{"formula": "gaseous MoPhF5", "case": "name: pentafluoro(phenyl)molybdenum", "xc": "ωB97X-D3(BJ)", "Mo-C distance (center to ligand) [Å]": 2.099, "shortest Mo-F distance (center to ligand) [Å]": 1.833, "longest Mo-F distance (center to ligand) [Å]": 1.845, "smallest C-Mo-F angle [degrees]": 79, "largest C-Mo-F angle [degrees]": 146, "smallest F-Mo-F angle [degrees]": 80}
{"formula": "gaseous MoEtCl4", "case": "name: tetrachloro(ethyl)molybdenum", "xc": "ωB97X-D3(BJ)", "Mo-C distance (center to ligand) [Å]": 2.106, "shortest Mo-Cl distance (center to ligand) [Å]": 2.230, "longest Mo-Cl distance (center to ligand) [Å]": 2.288, "smallest C-Mo-Cl angle [degrees]": 83, "largest C-Mo-Cl angle [degrees]": 129, "smallest Cl-Mo-Cl angle [degrees]": 90}
{"formula": "gas-phase ligand exchange between MoOCl3 and Al(CH3)3 to form MoO(CH3)Cl2 and Al(CH3)2Cl", "xc": "ωB97X-D3(BJ)", "Mo-C distance (new bond in the first product) [Å]": 2.08, "Mo-C Mayer bond order (new bond in the first product)": 1.12, "Hirshfeld charge on the Mo in the first product [e]": 0.76, "Al-Cl distance (new bond in the second product) [Å]": 2.11, "Al-Cl Mayer bond order (new bond in the second product)": 1.14, "Hirshfeld charge on the Al in the second product [e]": 0.58}
{"formula": "gaseous MoMeF⁺", "case": "quartet, cation of: fluoro(methyl)molybdenum", "xc": "ωB97X-D3(BJ)", "Mo-C distance [Å]": 2.034, "Mo-F distance [Å]": 1.816, "C-Mo-F angle [degrees]": 119}
{"formula": "an intermediate of the gas-phase ligand exchange Mo(CH2CHCH2)Cp(CO)2 + AlCl3 → MoCpCl(CO)2 + Al(CH2CHCH2)Cl2", "case": "singlet, with both the old and the new bonds", "xc": "ωB97X-D3(BJ)", "Mo-C distance (bond that the reaction breaks) [Å]": 2.33, "Mo-C Mayer bond order (bond that the reaction breaks)": 1.29, "Al-Cl distance (bond that the reaction breaks) [Å]": 2.26, "Al-Cl Mayer bond order (bond that the reaction breaks)": 0.65, "Mo-Cl distance (bond that the reaction forms) [Å]": 2.54, "Mo-Cl Mayer bond order (bond that the reaction forms)": 0.64}
{"formula": "the gas-phase ligand exchange MoH2Cp2 + AlH3 → MoH3Cp + AlH2Cp", "xc": "ωB97X-D3(BJ)", "Mo-C distance (reacting bond in the first reactant) [Å]": 2.22, "Mo-C Mayer bond order (reacting bond in the first reactant)": 2.41, "Hirshfeld charge on the Mo in the first reactant [e]": 0.35, "Al-H distance (reacting bond in the second reactant) [Å]": 1.59, "Al-H Mayer bond order (reacting bond in the second reactant)": 0.95, "Hirshfeld charge on the Al in the second reactant [e]": 0.49}
{"formula": "transition state of the gas-phase protolysis MoH2Cp2 + HCOOH → MoH2(HCOO)Cp + CpH", "case": "S = 0 pathway", "xc": "ωB97X-D3(BJ)", "Mo-C distance (breaking bond) [Å]": 2.21, "Mo-C Mayer bond order (breaking bond)": 2.48, "H-O distance (breaking bond) [Å]": 1.98, "H-O Mayer bond order (breaking bond)": 0.00, "Mo-O distance (forming bond) [Å]": 2.97, "Mo-O Mayer bond order (forming bond)": 0.16}
{"formula": "the gas-phase ligand exchange MoO2Cl2 + Zn(C2H5)2 → MoO2(C2H5)Cl + Zn(C2H5)Cl", "xc": "ωB97X-D3(BJ)", "Mo-C distance (new bond in the first product) [Å]": 2.09, "Mo-C Mayer bond order (new bond in the first product)": 1.02, "Hirshfeld charge on the Mo in the first product [e]": 0.88, "Zn-Cl distance (new bond in the second product) [Å]": 2.11, "Zn-Cl Mayer bond order (new bond in the second product)": 1.02, "Hirshfeld charge on the Zn in the second product [e]": 0.50}
{"formula": "gaseous MoMeF", "case": "name: fluoro(methyl)molybdenum", "xc": "ωB97X-D3(BJ)", "Mo-C distance [Å]": 2.096, "Mo-F distance [Å]": 1.884, "C-Mo-F angle [degrees]": 124}
{"formula": "gas-phase protolysis MoCp(CO)2(NO) + CH3OH → Mo(CH3O)(CO)2(NO) + CpH", "xc": "ωB97X-D3(BJ)", "Mo-C distance (reacting bond in the first reactant) [Å]": 2.34, "Mo-C Mayer bond order (reacting bond in the first reactant)": 1.78, "Hirshfeld charge on the Mo in the first reactant [e]": 0.36, "H-O distance (reacting bond in the second reactant) [Å]": 0.96, "H-O Mayer bond order (reacting bond in the second reactant)": 0.98}
{"formula": "intermediate of the gas-phase ligand exchange Mo(CH2CHCH2)Cp(CO)2 + AlH3 → MoHCp(CO)2 + AlH2(CH2CHCH2)", "case": "singlet state, after bond formation but before bond cleavage", "xc": "ωB97X-D3(BJ)", "Mo-C distance (bond that the reaction breaks) [Å]": 2.30, "Mo-C Mayer bond order (bond that the reaction breaks)": 0.93, "Al-H distance (bond that the reaction breaks) [Å]": 1.86, "Al-H Mayer bond order (bond that the reaction breaks)": 0.35, "Mo-H distance (bond that the reaction forms) [Å]": 1.73, "Mo-H Mayer bond order (bond that the reaction forms)": 0.58}